formula	symmetry	case	method	remark	surface energy σ [J/m²]
TaPd5Al4 (101) surface	P4/mmm	film 5.8 angstroms in thickness	HSE12s	doubtful: it includes the strain energy of another functional's geometry	1.88